Computed values

C10H10Cl6N2Pt [Ibam, #72]
functional: r²SCAN+rVV10
formation enthalpy: -0.29 eV per atom